Computed values

compound, space group, method, result
BaNdAuSe2S, Cmcm, r²SCAN+rVV10 shifted to the HSE06 gap, static index of refraction (electronic only) 2.68; ion-clamped dielectric constant 7.19; refractive index n (λ = 589 nm) 2.96; long-wavelength refractive-index anisotropy 0.055; 589 nm birefringence 0.090; lowest photon energy with direct absorption coefficient α_dir ≥ 1 μm⁻¹ 2.38 eV
Sr3CaRu2O9, P21/c, r²SCAN shifted to the HSE06 gap, static index of refraction (electronic only) 2.35; ion-clamped dielectric constant 5.50; refractive index n (λ = 589 nm) 2.55; long-wavelength refractive-index anisotropy 0.006; 589 nm birefringence 0.024; lowest photon energy with direct absorption coefficient α_dir ≥ 1 μm⁻¹ 2.76 eV
SrCaCdBiAs, "Cmc2_1, orthorhombic", r²SCAN shifted to the HSE06 gap with spin–orbit coupling, static index of refraction (electronic only) 3.39; ion-clamped dielectric constant 11.5; refractive index n (λ = 589 nm) 4.04; long-wavelength refractive-index anisotropy 0.155; 589 nm birefringence 0.229; lowest photon energy with direct absorption coefficient α_dir ≥ 1 μm⁻¹ 0.83 eV
Rb3K2InI6, "C2/m, monoclinic", r²SCAN+rVV10 shifted to the HSE06 gap, static index of refraction (electronic only) 1.83; ion-clamped dielectric constant 3.36; refractive index n (λ = 589 nm) 1.90; long-wavelength refractive-index anisotropy 0.007; 589 nm birefringence 0.008; Abbe number Vd 17